[r²SCAN] film of Hf₃Rh₅ on AlP (001): interfacial energy per unit area (γ_int) = 0.90 J/m^2
[r²SCAN] MgY on 4H-SiC(0001): interfacial energy per unit area (γ_int) = 0.95 J/m^2